amorphous In2O3, In atom (with a share of the trapped electrons; neighbours O at 2.15, 2.17 and 2.31 Å; nearest metal In at 2.99 Å; 1.66 Å from the defect) at an O vacancy with one H 2.5 Å away (charge -1; as H on metal; the missing O was bonded to 3 In; the metals nearest to the vacant site are In at 1.7 Å, In at 2.0 Å, In at 2.5 Å, In at 3.3 Å and In at 4.0 Å) by r2SCAN meta-GGA (remark: a learned potential made the glass; it may ionize in a larger cell; metals trap two of the electrons, and in HSE06 such forms are almost never as stable as charge +1) → s-electron gain inside the atomic sphere vs. the same atom with no defect 0.16